First-principles data

## Ni3PtCo in I4mm, (110) facet, d_slab = 7.3 Å
HISS results
computed VBM–CBM gap: 0.00 eV